{"compound": "trigonal Cl8 Nb3", "space_group": "No. 164", "method": "r2SCAN+rVV10", "electrons per atom (filled shells, Nb 4d)": 3.7, "band centre from the valence band top (filled shells, Nb 4d) [eV]": -3.38, "electrons per atom (filled shells, Cl 3p)": 5.3, "band centre from the valence band top (filled shells, Cl 3p) [eV]": -5.01}
{"compound": "LaY2AlO", "space_group": "P4/mmm", "method": "r²SCAN", "electrons per atom (filled shells, La 5d)": 2.3, "band centre from the Fermi level (filled shells, La 5d) [eV]": -2.05, "electrons per atom (filled shells, La 4f)": 0.1, "band centre from the Fermi level (filled shells, La 4f) [eV]": -2.55, "electrons per atom (filled shells, Y 4d)": 1.9, "band centre from the Fermi level (filled shells, Y 4d) [eV]": -1.99}
{"compound": "ZnSe3O9", "space_group": "Cc", "method": "r²SCAN", "electrons per atom (filled shells, Zn 3d)": 9.9, "band centre from the valence band top (filled shells, Zn 3d) [eV]": -3.67, "electrons per atom (filled shells, Se 4p)": 1.7, "band centre from the valence band top (filled shells, Se 4p) [eV]": -5.01, "electrons per atom (filled shells, O 2p)": 4.8, "band centre from the valence band top (filled shells, O 2p) [eV]": -2.40}
{"compound": "monoclinic Cu1 F6 Na2", "space_group": "No. 14", "method": "r²SCAN", "electrons per atom (filled shells, Cu 3d)": 8.6, "band centre from the valence band top (filled shells, Cu 3d) [eV]": -4.28, "electrons per atom (filled shells, F 2p)": 5.6, "band centre from the valence band top (filled shells, F 2p) [eV]": -2.07}
{"compound": "orthorhombic B2 Os1 Tm1", "space_group": "No. 62", "method": "r²SCAN", "electrons per atom (filled shells, Tm 5d)": 2.2, "band centre from the Fermi level (filled shells, Tm 5d) [eV]": -3.25, "electrons per atom (filled shells, Os 5d)": 6.8, "band centre from the Fermi level (filled shells, Os 5d) [eV]": -3.30, "electrons per atom (filled shells, B 2p)": 2.5, "band centre from the Fermi level (filled shells, B 2p) [eV]": -4.47}
{"compound": "monoclinic Ca1 H1 O12 P3 V2", "space_group": "No. 14", "method": "r2SCAN+U", "electrons per atom (filled shells, V 3d)": 3.0, "band centre from the valence band top (filled shells, V 3d) [eV]": -2.30, "electrons per atom (filled shells, H 1s)": 0.4, "band centre from the valence band top (filled shells, H 1s) [eV]": -9.15, "electrons per atom (filled shells, P 3p)": 1.0, "band centre from the valence band top (filled shells, P 3p) [eV]": -6.72}
{"compound": "TiCrGe", "space_group": "Pnma", "method": "r²SCAN", "electrons per atom (filled shells, Ti 3d)": 2.9, "band centre from the Fermi level (filled shells, Ti 3d) [eV]": -1.65, "electrons per atom (filled shells, Cr 3d)": 5.1, "band centre from the Fermi level (filled shells, Cr 3d) [eV]": -2.06, "electrons per atom (filled shells, Ge 4s)": 1.4, "band centre from the Fermi level (filled shells, Ge 4s) [eV]": -9.42}
{"compound": "monoclinic Cs2 Hg1 S8 U3", "space_group": "No. 8", "method": "r2SCAN+rVV10", "electrons per atom (filled shells, Cs 5p)": 6.0, "band centre from the Fermi level (filled shells, Cs 5p) [eV]": -8.65, "electrons per atom (filled shells, Hg 5d)": 10, "band centre from the Fermi level (filled shells, Hg 5d) [eV]": -5.64, "electrons per atom (filled shells, U 6d)": 2.5, "electrons per atom (filled shells, U 5f)": 2.8}
{"compound": "rhombohedral Cu1 Mg4 Pd2", "space_group": "No. 166", "method": "r²SCAN", "electrons per atom (filled shells, Pd 4d)": 9.7, "band centre from the Fermi level (filled shells, Pd 4d) [eV]": -3.29, "electrons per atom (filled shells, Cu 3d)": 9.9, "band centre from the Fermi level (filled shells, Cu 3d) [eV]": -2.95}
{"compound": "rhombohedral Al2 Ca1 O7 Sb2", "space_group": "No. 155", "method": "r²SCAN", "electrons per atom (filled shells, Al 3p)": 0.7, "band centre from the valence band top (filled shells, Al 3p) [eV]": -3.66, "electrons per atom (filled shells, Sb 5s)": 1.4, "band centre from the valence band top (filled shells, Sb 5s) [eV]": -5.80, "electrons per atom (filled shells, Sb 5p)": 1.6, "band centre from the valence band top (filled shells, Sb 5p) [eV]": -3.22}
{"compound": "Pd2ZnIn2", "space_group": "P-3m1", "method": "r²SCAN", "electrons per atom (filled shells, Pd 4d)": 9.4, "band centre from the Fermi level (filled shells, Pd 4d) [eV]": -3.25, "electrons per atom (filled shells, Zn 3d)": 10, "band centre from the Fermi level (filled shells, Zn 3d) [eV]": -7.31, "electrons per atom (filled shells, In 5s)": 1.1, "band centre from the Fermi level (filled shells, In 5s) [eV]": -6.02}
{"compound": "trigonal Cr1 Cu2 O4 Sc1", "space_group": "No. 164", "method": "r2SCAN+U", "electrons per atom (filled shells, Cu 3d)": 9.6, "band centre from the valence band top (filled shells, Cu 3d) [eV]": -1.43, "electrons per atom (filled shells, Sc 3d)": 1.2, "band centre from the valence band top (filled shells, Sc 3d) [eV]": -4.59, "electrons per atom (filled shells, Cr 3d)": 4.1, "band centre from the valence band top (filled shells, Cr 3d) [eV]": -2.91}
{"compound": "hexagonal Pb1 Yb2", "space_group": "No. 194", "method": "r²SCAN", "electrons per atom (filled shells, Yb 5d)": 1.6, "band centre from the Fermi level (filled shells, Yb 5d) [eV]": -2.70, "electrons per atom (filled shells, Yb 4f)": 13.8, "band centre from the Fermi level (filled shells, Yb 4f) [eV]": -0.27, "electrons per atom (filled shells, Pb 6s)": 1.3, "band centre from the Fermi level (filled shells, Pb 6s) [eV]": -8.84}
{"compound": "hexagonal Cu6 Ge1 In1", "space_group": "No. 187", "method": "r²SCAN", "electrons per atom (filled shells, Ge 4s)": 1.6, "band centre from the Fermi level (filled shells, Ge 4s) [eV]": -8.78, "electrons per atom (filled shells, Ge 4p)": 3.3, "band centre from the Fermi level (filled shells, Ge 4p) [eV]": -4.04}
{"compound": "rhombohedral Ba2 Ga1 Ir1", "space_group": "No. 160", "method": "r2SCAN+rVV10", "electrons per atom (filled shells, Ba 5p)": 6.0, "band centre from the Fermi level (filled shells, Ba 5p) [eV]": -14.09, "electrons per atom (filled shells, Ir 5d)": 8.4, "band centre from the Fermi level (filled shells, Ir 5d) [eV]": -2.32, "electrons per atom (filled shells, Ga 4s)": 1.5, "band centre from the Fermi level (filled shells, Ga 4s) [eV]": -6.58}
{"compound": "rhombohedral O11 P3 Ru1 Si1", "space_group": "No. 167", "method": "r²SCAN", "electrons per atom (filled shells, Ru 4d)": 6.2, "band centre from the valence band top (filled shells, Ru 4d) [eV]": -2.28, "electrons per atom (filled shells, Si 3p)": 0.8, "band centre from the valence band top (filled shells, Si 3p) [eV]": -8.64, "electrons per atom (filled shells, P 3p)": 1.0, "band centre from the valence band top (filled shells, P 3p) [eV]": -7.85}
{"compound": "monoclinic Ca1 Cu6 Ga3 O21 Sr6 Y2", "space_group": "No. 9", "method": "r²SCAN", "electrons per atom (filled shells, Y 4d)": 1.2, "band centre from the Fermi level (filled shells, Y 4d) [eV]": -3.67, "electrons per atom (filled shells, Cu 3d)": 9.2, "band centre from the Fermi level (filled shells, Cu 3d) [eV]": -2.65, "electrons per atom (filled shells, Ga 4s)": 0.5, "band centre from the Fermi level (filled shells, Ga 4s) [eV]": -5.74}
{"compound": "triclinic Co7 Fe1 Rh2", "space_group": "No. 2", "method": "r²SCAN", "electrons per atom (filled shells, Fe 3d)": 6.6, "band centre from the Fermi level (filled shells, Fe 3d) [eV]": -3.15, "electrons per atom (filled shells, Co 3d)": 7.7, "band centre from the Fermi level (filled shells, Co 3d) [eV]": -2.86, "electrons per atom (filled shells, Rh 4d)": 8.4, "band centre from the Fermi level (filled shells, Rh 4d) [eV]": -3.32}
{"compound": "CaAcPH2", "space_group": "Cmcm", "method": "r²SCAN", "electrons per atom (filled shells, Ac 6d)": 1.9, "electrons per atom (filled shells, Ac 5f)": 0.4, "band centre from the valence band top (filled shells, Ac 5f) [eV]": -2.79, "electrons per atom (filled shells, P 3p)": 4.4, "band centre from the valence band top (filled shells, P 3p) [eV]": -1.70, "electrons per atom (filled shells, H 1s)": 1.2}
{"compound": "triclinic AgC₂N₂H₄S", "space_group": "No. 2", "method": "r2SCAN+rVV10", "electrons per atom (filled shells, Ag 4d)": 9.8, "band centre from the valence band top (filled shells, Ag 4d) [eV]": -2.68, "electrons per atom (filled shells, C 2p)": 2.5, "band centre from the valence band top (filled shells, C 2p) [eV]": -5.55, "electrons per atom (filled shells, N 2p)": 3.9, "band centre from the valence band top (filled shells, N 2p) [eV]": -5.30}
{"compound": "triclinic Cr1 Mo1 Te4", "space_group": "No. 1", "method": "r2SCAN+rVV10", "electrons per atom (filled shells, Cr 3d)": 5.0, "band centre from the Fermi level (filled shells, Cr 3d) [eV]": -2.08, "electrons per atom (filled shells, Mo 4d)": 5.3, "band centre from the Fermi level (filled shells, Mo 4d) [eV]": -2.45, "electrons per atom (filled shells, Te 5s)": 1.8, "band centre from the Fermi level (filled shells, Te 5s) [eV]": -11.28}
{"compound": "antifluorite Rb₂Te", "space_group": "No. 225", "method": "r2SCAN+rVV10", "electrons per atom (filled shells, Rb 4p)": 6.0, "band centre from the valence band top (filled shells, Rb 4p) [eV]": -10.86, "electrons per atom (filled shells, Te 5s)": 1.8, "band centre from the valence band top (filled shells, Te 5s) [eV]": -8.59, "electrons per atom (filled shells, Te 5p)": 5.4, "band centre from the valence band top (filled shells, Te 5p) [eV]": -0.23}
{"compound": "C24H42As2Br2Pd", "space_group": "P-1", "method": "r2SCAN+rVV10", "electrons per atom (filled shells, Pd 4d)": 9.1, "band centre from the valence band top (filled shells, Pd 4d) [eV]": -1.70, "electrons per atom (filled shells, C 2p)": 3.3, "electrons per atom (filled shells, As 4s)": 1.4, "band centre from the valence band top (filled shells, As 4s) [eV]": -10.68, "electrons per atom (filled shells, As 4p)": 2.8}
{"compound": "rhombohedral Cu1 La1 Pd4 Sb2", "space_group": "No. 166", "method": "r²SCAN", "electrons per atom (filled shells, Cu 3d)": 9.8, "band centre from the Fermi level (filled shells, Cu 3d) [eV]": -2.27, "electrons per atom (filled shells, Sb 5s)": 1.5, "band centre from the Fermi level (filled shells, Sb 5s) [eV]": -10.17, "electrons per atom (filled shells, Sb 5p)": 3.5, "band centre from the Fermi level (filled shells, Sb 5p) [eV]": -3.79}
{"compound": "rhombohedral Bi1 Ca2 Sb1", "space_group": "No. 160", "method": "r2SCAN+rVV10", "electrons per atom (filled shells, Bi 6s)": 1.8, "band centre from the Fermi level (filled shells, Bi 6s) [eV]": -10.69, "electrons per atom (filled shells, Bi 6p)": 4.3, "band centre from the Fermi level (filled shells, Bi 6p) [eV]": -1.96, "electrons per atom (filled shells, Sb 5s)": 1.8, "band centre from the Fermi level (filled shells, Sb 5s) [eV]": -9.22}
{"compound": "double perovskite Sr₂MnMoO₆", "space_group": "No. 14", "method": "r2SCAN+U", "electrons per atom (filled shells, Mn 3d)": 5.1, "band centre from the valence band top (filled shells, Mn 3d) [eV]": -2.46, "electrons per atom (filled shells, Mo 4d)": 3.3, "band centre from the valence band top (filled shells, Mo 4d) [eV]": -5.56, "electrons per atom (filled shells, O 2p)": 5.1, "band centre from the valence band top (filled shells, O 2p) [eV]": -3.52}
{"compound": "C19H13N5O2", "space_group": "Cc", "method": "r2SCAN+rVV10", "electrons per atom (filled shells, C 2p)": 2.7, "band centre from the valence band top (filled shells, C 2p) [eV]": -4.72, "electrons per atom (filled shells, H 1s)": 0.7, "band centre from the valence band top (filled shells, H 1s) [eV]": -5.59, "electrons per atom (filled shells, O 2p)": 4.7, "band centre from the valence band top (filled shells, O 2p) [eV]": -3.46}
{"compound": "tetragonal Hf5 Rh4 Ru1", "space_group": "No. 123", "method": "r²SCAN", "electrons per atom (filled shells, Hf 5d)": 2.8, "band centre from the Fermi level (filled shells, Hf 5d) [eV]": -3.31, "electrons per atom (filled shells, Ru 4d)": 7.4, "band centre from the Fermi level (filled shells, Ru 4d) [eV]": -3.08, "electrons per atom (filled shells, Rh 4d)": 8.3, "band centre from the Fermi level (filled shells, Rh 4d) [eV]": -3.44}
{"compound": "rhombohedral Ge1 O24 P6 Ta3", "space_group": "No. 146", "method": "r²SCAN", "electrons per atom (filled shells, Ge 4s)": 0.6, "band centre from the valence band top (filled shells, Ge 4s) [eV]": -14.13, "electrons per atom (filled shells, Ge 4p)": 0.8, "band centre from the valence band top (filled shells, Ge 4p) [eV]": -10.17, "electrons per atom (filled shells, Ta 5d)": 2.2, "band centre from the valence band top (filled shells, Ta 5d) [eV]": -7.82}
{"compound": "orthorhombic Br6 S1 Sc4", "space_group": "No. 55", "method": "r2SCAN+rVV10", "electrons per atom (filled shells, Sc 3d)": 1.9, "band centre from the Fermi level (filled shells, Sc 3d) [eV]": -3.22, "electrons per atom (filled shells, S 3p)": 4.6, "band centre from the Fermi level (filled shells, S 3p) [eV]": -6.08, "electrons per atom (filled shells, Br 4p)": 5.4, "band centre from the Fermi level (filled shells, Br 4p) [eV]": -5.22}
{"compound": "C8H11N4NaO8", "space_group": "P-1", "method": "r2SCAN+rVV10", "electrons per atom (filled shells, H 1s)": 0.5, "band centre from the valence band top (filled shells, H 1s) [eV]": -7.19}
{"compound": "monoclinic Ga3 Pt2 Sc2 Sn1", "space_group": "No. 8", "method": "r²SCAN", "electrons per atom (filled shells, Sc 3d)": 1.8, "band centre from the Fermi level (filled shells, Sc 3d) [eV]": -2.28, "electrons per atom (filled shells, Pt 5d)": 8.9, "band centre from the Fermi level (filled shells, Pt 5d) [eV]": -4.16, "electrons per atom (filled shells, Ga 4s)": 1.1, "band centre from the Fermi level (filled shells, Ga 4s) [eV]": -7.30}